DFT results

compound, case, functional, remark, result
(101) surface of α-cristobalite SiO2 with 4.9 F/nm², "ligand transfer F* + GeCl4 → Cl* + GeFCl3, which hands Cl to a top Si atom (originally bonded to 3 O and 1 F), cell area 1.63 nm²", transition-state theory on r2SCAN+rVV10, this method missed its lab check on barriers, log10 of the reaction rate per free site (s⁻¹) from the gas at 1 Torr and 150 °C -19.9; log10 of the reaction rate per free site (s⁻¹) from the gas at 1 Torr and 250 °C -16.0; log10 of the reaction rate per free site (s⁻¹) from the gas at 1 Torr and 350 °C -13.2; log10 of the first-order rate constant in s⁻¹ for reaction of the adsorbed reactant at 150 °C -12.7; log10 of the first-order rate constant in s⁻¹ for reaction of the adsorbed reactant at 250 °C -8.1; log10 of the first-order rate constant in s⁻¹ for reaction of the adsorbed reactant at 350 °C -4.9
Si(110) surface covered with adsorbed hydrogen, "reaction SiHCl(g) + H* → SiH2Cl* (insertion in a surface bond) at a surface Si atom, surface supercell of 1.25 nm²", transition-state theory on HSE06-D3(BJ)//r2SCAN+rVV10, not checked against measurements, "log10 of the reaction rate per free site in s⁻¹ from the gas at 1 Torr and 1000 °C 4.3; log₁₀ of the first-order rate constant for reaction from the adsorbed state, in s⁻¹, at 400 °C 11.4; log₁₀ of the first-order rate constant for reaction from the adsorbed state, in s⁻¹, at 600 °C 11.6; log₁₀ of the first-order rate constant for reaction from the adsorbed state, in s⁻¹, at 800 °C 11.8; log₁₀ of the first-order rate constant for reaction from the adsorbed state, in s⁻¹, at 1000 °C 11.9"
H-passivated Si(001)-(2×1), "reaction SnCl4(g) + H* → SnCl3* + HCl(g) (exchange with a surface group; the two bonds swap partners) at a surface Ge atom next to Si, surface supercell of 2.36 nm²", transition-state theory on rev-vdW-DF2//r2SCAN+rVV10, not checked against measurements; a lower path may exist, "log10 of the reaction rate per free site in s⁻¹ from the gas at 1 Torr and 400 °C -3.7; log10 of the reaction rate per free site in s⁻¹ from the gas at 1 Torr and 600 °C -2.3; log10 of the reaction rate per free site in s⁻¹ from the gas at 1 Torr and 800 °C -1.3; log10 of the reaction rate per free site in s⁻¹ from the gas at 1 Torr and 1000 °C -0.7; log₁₀ of the first-order rate constant for reaction from the adsorbed state, in s⁻¹, at 400 °C 5.2; log₁₀ of the first-order rate constant for reaction from the adsorbed state, in s⁻¹, at 600 °C 7.0"